Calculated properties

compound, functional, remark, adsorption energy from the free atom (negative if bound) [eV]
a single Ni adatom on Cu(111) under 1.5% of biaxial compression, DFT (PBEsol), the same calculation in r2SCAN+rVV10 missed its lab check on metal adatoms; functionals disagree on its spin, -3.617